Simulation summary

We ran r2SCAN with spin-orbit coupling on Nb2Pt3Sn3 (R3m, No. 160) and found that its mean spin-splitting energy ⟨ΔE⟩ at E_F (r²SCAN) is 75 meV.